Simulation summary

Crystal	System	Theory	Result
aqueous [MoCl₂(OH)₄]²⁻ ion	spin-1 octahedral complex	B3LYP-D4/C-PCM with no outer waters	bond length from Mo to Cl 2.472 Å; bond length from Mo to hydroxide 2.014 Å
neutral complex [MoCl(OH)₂(H₂O)₃] in water	oct., spin mult. 4	B3LYP-D4/C-PCM with no outer waters	bond length from Mo to Cl 2.450 Å; bond length from Mo to hydroxide 2.032 Å; shortest bond length from Mo to water 2.230 Å; longest bond length from Mo to water 2.257 Å
neutral complex [MoO₂Cl(OH)(H₂O)₂] in water	distorted octahedral coordination, spin singlet	B3LYP-D4/C-PCM with no outer waters	bond length from Mo to Cl 2.412 Å; bond length from Mo to oxo 1.699 Å; bond length from Mo to hydroxide 1.910 Å; shortest bond length from Mo to water 2.341 Å; longest bond length from Mo to water 2.375 Å